First-principles data

DFT-r2SCAN run on SrNi2In3 in P6/mmm, (30-31) surface, no spin finished: surface energy = 0.85 J/m^2
r²SCAN+U run on Ba2MgMoO6 in Fm-3m finished: shear modulus = 82 GPa, E-modulus = 204 GPa
r²SCAN+U run on Mn7O8(311) surface in No. 225 (remark: may be polar) finished: surface energy = 1.27 J/m^2
r²SCAN+rVV10 run on Ba2BiInSeS4 in No. 36 finished: average volume per atom = 27.8 Å³ per atom